First-principles data

HISS gives a near-interface C_Si defect in SiO$_{2}$/4H-SiC(11$\bar{2}$0) (Δz = 2.3 Å into 4H-SiC from interface 1) (remark: one site in one model; the same calculation in HSE06 missed its lab check) a transition level above valence band of 4H-SiC (+1/0) of 0.00 eV.

HSE06 predicts that a C vacancy near the interface of Al$_{2}$O$_{3}$ on the (0001) face of 4H-SiC (1.4 Å from the Al$_{2}$O$_{3}$/4H-SiC(0001) interface (Si face, interface 1), on the SiC side, site bonded to 4 Si) (remark: one site in one model; a metastable level; this method missed its lab check) has a transition level above valence band of 4H-SiC (0/-1) of 3.12 eV, a transition level below conduction band of 4H-SiC (0/-1) of 0.01 eV, a transition level above valence band of amorphous Al2O3 (0/-1) of 4.71 eV, a transition level below conduction band of amorphous Al2O3 (0/-1) of 0.73 eV, a transition level above valence band of 4H-SiC (-1/-2) of 2.72 eV and a transition level below conduction band of 4H-SiC (-1/-2) of 0.41 eV.